1. tantalum disulfide (TaS2), 2D sheet, +3.2% in-plane biaxial strain: BLYP lowest optical phonon frequency at Γ (imaginary shown as negative) 127.6 1/cm
2. cubic calcium sulfate (CaSO4) (space group #216), uniaxial [001] strain of +0.5%: DFT-PBE (remark: doubtful: differences from other cells or methods may come from unequal k-meshes, smearings or other settings) lowest optical phonon frequency at Γ (imaginary shown as negative) 20.42 1/cm
3. monoclinic ordered Ba0.5Ca0.5TiO3 (space group #6): rigid-ion Morse (force field) (remark: doubtful) lowest optical phonon frequency at Γ (imaginary shown as negative) 88.04 1/cm
4. YAlO3 (space group R32): MACE-MPA-0 (machine-learned potential) lowest optical phonon frequency at Γ (imaginary shown as negative) 129.2 1/cm
5. trigonal ZrSiC2 (space group #156): SevenNet-0 (machine-learned potential) lowest optical phonon frequency at Γ (imaginary shown as negative) 47.87 1/cm
6. thallium indium disulfide-III, (11-20) plane strained biaxially by +2%, remaining dimensions unchanged: DFT-PBEsol lowest optical phonon frequency at Γ (imaginary shown as negative) 29.82 1/cm
7. TiBiAl2O6 (space group R3): CHGNet 0.3.0 (machine-learned potential) lowest optical phonon frequency at Γ (imaginary shown as negative) 82.24 1/cm
8. cubic sodium oxide (Na2O) (space group #224): PET-OMat-S (machine-learned potential) lowest optical phonon frequency at Γ (imaginary shown as negative) -47.15 1/cm
9. rhombohedral ordered Cd0.5Hg0.5S0.5Se0.5 (space group #160): DFT-PBEsol lowest optical phonon frequency at Γ (imaginary shown as negative) 27.19 1/cm
10. orthorhombic BiSb3SeTe5 (space group #44): PET-OMAD-S (machine-learned potential) lowest optical phonon frequency at Γ (imaginary shown as negative) 14.31 1/cm
11. KYS2 (space group R-3m), at 2 GPa: DFT-PBE lowest optical phonon frequency at Γ (imaginary shown as negative) 111.8 1/cm
12. orthorhombic Cd3Se2Te (space group #36), uniaxial [100] strain of -3.6%: DFT-PBEsol lowest optical phonon frequency at Γ (imaginary shown as negative) 29.25 1/cm